Compound  Space group  Functional  Difference between the direct and fundamental band gaps (HSE06+SOC) [eV]  Decrease in the HSE06 bandgap on including SOC [eV]
beta-germanium(IV) nitride  P63/m  HSE06 with spin-orbit coupling  0.00  0.00
monoclinic diindium pentatelluride  C2/m  HSE06 with spin-orbit coupling  0.28  0.02
yttrium hafnate pyrochlore  -  HSE06 with spin-orbit coupling  0.00  0.08
tetragonal MgAg2GeTe4  I-42m  HSE06 with spin-orbit coupling  0.00  0.23
chalcopyrite copper gallium ditelluride  -  HSE06 with spin-orbit coupling  0.00  0.25
orthorhombic calcium metagermanate  Pbca  HSE06 with spin-orbit coupling  0.00  0.00
monoclinic LiKP2O6  C2/c  HSE06 with spin-orbit coupling  0.00  0.00
βII-trilithium vanadate  -  HSE06 with spin-orbit coupling  0.06  0.00
monoclinic Ge2TeSe  P21/m  HSE06 with spin-orbit coupling  0.00  0.01
monoclinic YSb3S6  P21/m  HSE06 with spin-orbit coupling  0.00  0.09
beta-trisilicon tetranitride  -  HSE06 with spin-orbit coupling  0.23  0.00
monoclinic SbS2  C2/m  HSE06 with spin-orbit coupling  0.33  0.03